Computed values

Ge/ZnS0.6875Te0.3125 on Ge(110) by HSE06 + SOC (remark: this method failed a lab check: barrier for electrons) -> conduction-band edge of ZnS₀.₆₈₇₅Te₀.₃₁₂₅ above that of Ge 0.068 eV
BaZr0.25Ti0.75O3/YSc0.5Lu0.5O3 on BaZr0.25Ti0.75O3(001) by a dielectric-dependent hybrid + SOC (remark: this method failed a lab check: barrier for electrons) -> conduction-band edge of YSc₀.₅Lu₀.₅O₃ above that of BaZr₀.₂₅Ti₀.₇₅O₃ 3.622 eV
LaAl0.25Lu0.75O3/Ba0.5Sr0.5HfO3 on Ba0.5Sr0.5HfO3(001) by a dielectric-dependent hybrid + SOC (remark: this method failed a lab check: barrier for electrons) -> conduction-band edge of Ba₀.₅Sr₀.₅HfO₃ above that of LaAl₀.₂₅Lu₀.₇₅O₃ -1.155 eV
InP/In0.375Al0.625As0.6875P0.3125 on InP(001) by HSE06 + SOC -> conduction-band edge of In₀.₃₇₅Al₀.₆₂₅As₀.₆₈₇₅P₀.₃₁₂₅ above that of InP 0.482 eV, valence-band edge of InP above that of In₀.₃₇₅Al₀.₆₂₅As₀.₆₈₇₅P₀.₃₁₂₅ -0.106 eV, calculated energy gap of InP 1.384 eV, calculated energy gap of In₀.₃₇₅Al₀.₆₂₅As₀.₆₈₇₅P₀.₃₁₂₅ 1.760 eV
K0.5Na0.5Ta0.25Nb0.75O3/KNbO3 on K0.5Na0.5Ta0.25Nb0.75O3(001) by a dielectric-dependent hybrid + SOC (remark: this method failed a lab check: barrier for electrons) -> conduction-band edge of KNbO₃ above that of K₀.₅Na₀.₅Ta₀.₂₅Nb₀.₇₅O₃ -0.214 eV
In₀.₆₂₅Al₀.₃₁₂₅Ga₀.₀₆₂₅P/GaAs heterostructure grown on GaAs(110) by HSE06 + SOC -> conduction-band edge of GaAs above that of In₀.₆₂₅Al₀.₃₁₂₅Ga₀.₀₆₂₅P -0.202 eV, valence-band edge of In₀.₆₂₅Al₀.₃₁₂₅Ga₀.₀₆₂₅P above that of GaAs -0.559 eV, calculated energy gap of In₀.₆₂₅Al₀.₃₁₂₅Ga₀.₀₆₂₅P 2.065 eV, calculated energy gap of GaAs 1.304 eV
MgSe/InP heterostructure grown on MgSe(110) by HSE06 + SOC (remark: this method failed a lab check: barrier for electrons) -> conduction-band edge of InP above that of MgSe -0.806 eV
AlN/InAlN (In content 25%) heterostructure grown on GaN(0001) by HSE06 + SOC -> conduction-band edge of In₀.₂₅Al₀.₇₅N above that of AlN -1.255 eV, calculated energy gap of AlN 5.080 eV, calculated energy gap of In₀.₂₅Al₀.₇₅N 3.569 eV
InAlP (In content 68.75%)/Ge heterostructure grown on Ge(110) by HSE06 + SOC (remark: this method failed a lab check: barrier for electrons) -> conduction-band edge of Ge above that of In₀.₆₈₇₅Al₀.₃₁₂₅P -0.226 eV
InGaAs (In content 50%)/GaAsSb (Sb content 81.25%) heterostructure grown on InP(001) by HSE06 + SOC -> conduction-band edge of GaAs₀.₁₈₇₅Sb₀.₈₁₂₅ above that of In₀.₅Ga₀.₅As 0.642 eV, valence-band edge of In₀.₅Ga₀.₅As above that of GaAs₀.₁₈₇₅Sb₀.₈₁₂₅ -0.664 eV, calculated energy gap of In₀.₅Ga₀.₅As 0.652 eV, calculated energy gap of GaAs₀.₁₈₇₅Sb₀.₈₁₂₅ 0.630 eV
HgMgSe (Hg content 50%)/HgZnTe (Hg content 25%) heterostructure grown on ZnTe(001) by HSE06 + SOC -> conduction-band edge of Hg₀.₂₅Zn₀.₇₅Te above that of Hg₀.₅Mg₀.₅Se 0.905 eV, valence-band edge of Hg₀.₅Mg₀.₅Se above that of Hg₀.₂₅Zn₀.₇₅Te -1.000 eV, calculated energy gap of Hg₀.₅Mg₀.₅Se 1.374 eV, calculated energy gap of Hg₀.₂₅Zn₀.₇₅Te 1.279 eV
La₀.₅Bi₀.₅InO₃/Ba₀.₅Sr₀.₅Sn₀.₂₅Ti₀.₇₅O₃ heterostructure grown on PrScO₃(001) by a dielectric-dependent hybrid + SOC (remark: this method failed a lab check: barrier for electrons) -> conduction-band edge of Ba₀.₅Sr₀.₅Sn₀.₂₅Ti₀.₇₅O₃ above that of La₀.₅Bi₀.₅InO₃ -1.089 eV
AlPSb (Sb content 18.75%)/GaAs heterostructure grown on GaAs(110) by HSE06 + SOC -> conduction-band edge of GaAs above that of AlP₀.₈₁₂₅Sb₀.₁₈₇₅ 0.149 eV, valence-band edge of AlP₀.₈₁₂₅Sb₀.₁₈₇₅ above that of GaAs -0.439 eV, calculated energy gap of AlP₀.₈₁₂₅Sb₀.₁₈₇₅ 1.595 eV, calculated energy gap of GaAs 1.304 eV
CdS/CdS0.8125Se0.1875 on InP(001) by HSE06 + SOC -> conduction-band edge of CdS₀.₈₁₂₅Se₀.₁₈₇₅ above that of CdS -0.024 eV, valence-band edge of CdS above that of CdS₀.₈₁₂₅Se₀.₁₈₇₅ -0.163 eV, calculated energy gap of CdS 2.092 eV, calculated energy gap of CdS₀.₈₁₂₅Se₀.₁₈₇₅ 1.905 eV
In0.6875Al0.3125As0.5625P0.4375/InP on InP(001) by HSE06 + SOC -> conduction-band edge of InP above that of In₀.₆₈₇₅Al₀.₃₁₂₅As₀.₅₆₂₅P₀.₄₃₇₅ -0.156 eV, valence-band edge of In₀.₆₈₇₅Al₀.₃₁₂₅As₀.₅₆₂₅P₀.₄₃₇₅ above that of InP 0.144 eV, calculated energy gap of In₀.₆₈₇₅Al₀.₃₁₂₅As₀.₅₆₂₅P₀.₄₃₇₅ 1.395 eV, calculated energy gap of InP 1.384 eV
InAs/AlGaSb (Al content 62.5%) heterostructure grown on InAs(110) by HSE06 + SOC -> conduction-band edge of Al₀.₆₂₅Ga₀.₃₇₅Sb above that of InAs 1.334 eV, valence-band edge of InAs above that of Al₀.₆₂₅Ga₀.₃₇₅Sb -0.407 eV, calculated energy gap of InAs 0.300 eV, calculated energy gap of Al₀.₆₂₅Ga₀.₃₇₅Sb 1.227 eV
MgZnO (Mg content 6.25%)/MgZnO (Mg content 31.25%) heterostructure grown on GaN(0001) by HSE06 + SOC -> conduction-band edge of Mg₀.₃₁₂₅Zn₀.₆₈₇₅O above that of Mg₀.₀₆₂₅Zn₀.₉₃₇₅O 0.337 eV, calculated energy gap of Mg₀.₀₆₂₅Zn₀.₉₃₇₅O 2.592 eV, calculated energy gap of Mg₀.₃₁₂₅Zn₀.₆₈₇₅O 3.141 eV
Ge/Al₀.₈₁₂₅Ga₀.₁₈₇₅As₀.₈₇₅P₀.₁₂₅ heterostructure grown on Ge(110) by HSE06 + SOC (remark: this method failed a lab check: barrier for electrons) -> conduction-band edge of Al₀.₈₁₂₅Ga₀.₁₈₇₅As₀.₈₇₅P₀.₁₂₅ above that of Ge 0.086 eV
MgS/ZnSeTe (Te content 31.25%) heterostructure grown on GaAs(001) by HSE06 + SOC -> conduction-band edge of ZnSe₀.₆₈₇₅Te₀.₃₁₂₅ above that of MgS -0.441 eV, valence-band edge of MgS above that of ZnSe₀.₆₈₇₅Te₀.₃₁₂₅ -2.259 eV, calculated energy gap of MgS 4.534 eV, calculated energy gap of ZnSe₀.₆₈₇₅Te₀.₃₁₂₅ 1.835 eV
SiGe (Ge content 46.875%)/SiGe (Ge content 81.25%) heterostructure grown on Si₀.₅Ge₀.₅(001) by HSE06 + SOC -> conduction-band edge of Si₀.₁₈₇₅Ge₀.₈₁₂₅ above that of Si₀.₅₃₁₂₅Ge₀.₄₆₈₇₅ 0.206 eV, valence-band edge of Si₀.₅₃₁₂₅Ge₀.₄₆₈₇₅ above that of Si₀.₁₈₇₅Ge₀.₈₁₂₅ -0.349 eV, calculated energy gap of Si₀.₅₃₁₂₅Ge₀.₄₆₈₇₅ 0.955 eV, calculated energy gap of Si₀.₁₈₇₅Ge₀.₈₁₂₅ 0.812 eV
Zn₀.₆₈₇₅Mg₀.₃₁₂₅S₀.₁₈₇₅Se₀.₈₁₂₅/Ge heterostructure grown on GaAs(110) by HSE06 + SOC (remark: this method failed a lab check: barrier for electrons) -> conduction-band edge of Ge above that of Zn₀.₆₈₇₅Mg₀.₃₁₂₅S₀.₁₈₇₅Se₀.₈₁₂₅ -0.043 eV
Zn₀.₂₅Cd₀.₇₅S₀.₈₁₂₅Se₀.₁₈₇₅/InAlP (In content 93.75%) heterostructure grown on InP(110) by HSE06 + SOC (remark: this method failed a lab check: barrier for electrons) -> conduction-band edge of In₀.₉₃₇₅Al₀.₀₆₂₅P above that of Zn₀.₂₅Cd₀.₇₅S₀.₈₁₂₅Se₀.₁₈₇₅ 0.260 eV
InP/MgSSe (Se content 87.5%) heterostructure grown on InP(110) by HSE06 + SOC (remark: this method failed a lab check: barrier for electrons) -> conduction-band edge of MgS₀.₁₂₅Se₀.₈₇₅ above that of InP 0.745 eV
GaAsSb (Sb content 50%)/InAlAs (In content 56.25%) heterostructure grown on GaAs₀.₅Sb₀.₅(110) by HSE06 + SOC -> conduction-band edge of In₀.₅₆₂₅Al₀.₄₃₇₅As above that of GaAs₀.₅Sb₀.₅ -0.044 eV, valence-band edge of GaAs₀.₅Sb₀.₅ above that of In₀.₅₆₂₅Al₀.₄₃₇₅As 0.608 eV, calculated energy gap of GaAs₀.₅Sb₀.₅ 0.739 eV, calculated energy gap of In₀.₅₆₂₅Al₀.₄₃₇₅As 1.303 eV